the reaction AlH3(N(CH3)3)* → AlH2(N(CH3)3)* + H* on Ni(111) | harmonic transition-state theory on optB88-vdW//rev-vdW-DF2 (remark: the same calculation in rev-vdW-DF2 missed its lab check on barriers; it probably has a faster way to split) | log10(k_1/s⁻¹), forward step, T = 200 °C 13.0 | log10(k_1/s⁻¹), forward step, T = 300 °C 13.1 | log10(k_1/s⁻¹), forward step, T = 400 °C 13.1 | log10 of the site-normalized backward rate constant in s⁻¹ at unit coverages, 300 °C 11.2 | log10 of the reaction probability per gas-surface collision at 300 °C 0.0
SiH₂F₂(ads) → SiHF₂(ads) + H(ads) on hexagonal MoSi₂(101̄1) (Si termination) | optB88-vdW//rev-vdW-DF2 (remark: the same calculation in rev-vdW-DF2 missed its lab check; the saddle is mainly another motion than the bond's breaking) | E_a from the adsorbed reactant 0.33 eV | E_TS relative to the gas-phase reactant 0.02 eV
bare α-Al₂O₃ (0001) substrate, surface Al atom (bonded to 3 O, and to Cl of the adsorbate; 0.4 Å above the adsorbate-free surface's top heavy atom) beside intact adsorbed AlMe2Cl, surface concentration Γ = 0.73 nm⁻² | HSE06 ΔSCF on r²SCAN+rVV10 geometries (remark: its lab check passed, but had no case like this; its calibration, in a metal, may not carry over) | Al 2p3/2 XPS binding energy referred to the vacuum level of the surface before adsorption and calibrated to a single measured peak 79.01 eV
defect-pyrochlore-type BaSnO₃, stress-free, space group Fd-3m | r²SCAN+rVV10 (remark: not checked against measurements; the defect-pyrochlore cell's phonons weren't tested) | avg. bond distance for Ba 2.672 angstrom | ECoN(Ba) 6 | avg. bond distance for Sn 2.082 angstrom | ECoN(Sn) 6